Computed values

| Crystal | Space group | System | Theory | Result | experiment |
|---|---|---|---|---|---|
| orthorhombic Al4SiO4 | Cmc21 | - | DFT-r2SCAN | net magnetic moment μ 0.00 μ_B/atom | - |
| GaSe (Mg doping 10^16.6/cm³, O doping 10^16/cm³, growth temp. 900°C, anion share 1) | - | - | r2SCAN | log₁₀(p/cm⁻³) 16.36; log₁₀ of the concentration of compensating charges in cm⁻³ 14.01; solute supersaturation Δμ -0.0671 eV | - |
| orthorhombic MgAlSi (001) surface | Pnma | - | DFT-r2SCAN | H2 dissociation barrier starting from the gas-phase molecule at the r2SCAN level 0.53 eV; DFT-r2SCAN energy of side-by-side H2 dissociation products -0.58 eV; transition-state energy ETS for dissociative adsorption of H2 (r²SCAN) 0.53 eV | - |
| SnS2 | Fd-3m | - | HSE06+D3 | computed Eg^dir 2.19 eV; volumetric mass density 4.54 g/cm3; energy above the lowest-energy combination of other phases -77 meV per atom | SnS2 (CdI2 type, P-3m1): smallest direct gap 2.88 eV (single crystal, forbidden direct transitions, optical absorption); SnS2 (P-3m1): density 4.5 g/cm³ (288 to 298 K) |
| hexagonal Th3CuAl5 | P-62m | - | DFT-r2SCAN | volume per atom 23.0 Å^3/atom | - |
| tetragonal ZrCuAl2 | P4/mmm | - | DFT-r2SCAN | formation enthalpy -0.44 eV per atom | - |
| rhombohedral Ba3La2Gd2O9 | R3 | - | DFT-r2SCAN | site magnetic moment (max.) 6.85 Bohr magnetons; magnetisation μ0M 0.00 T; E(lowest non-FM order) − E(FM) -1 meV per magnetic atom | - |
| ilmenite-type ZnMnO3 | - | neutral O vacancy (VO) | r2SCAN+U | M_tot(with vacancy) − M_tot(pristine) 2 Bohr magnetons | - |
| monoclinic Ba4Pd11Cd2H2 | C2/m | - | DFT-r2SCAN | computed E_gap 0.00 eV | - |
| monoclinic Hf2Nb3C4 (31-2) surface | C2/m | - | RPBE | adsorption energy of atomic hydrogen at the GGA-RPBE level -0.65 eV; adsorption energy of atomic nitrogen at the GGA-RPBE level -2.15 eV; ΔE_H* − ΔE_N* (RPBE) 1.50 eV | - |
| half-Heusler HfIrSb | - | - | r2SCAN+D4 | volume per atom 20.7 Å^3/atom | - |
| Bi2PoO4Cl2 | I4/mmm | - | r2SCAN+rVV10 | volumetric mass density 8.35 g/cm3; energy above the lowest-energy combination of other phases 21 meV per atom; cohesion energy 3.76 eV per atom | - |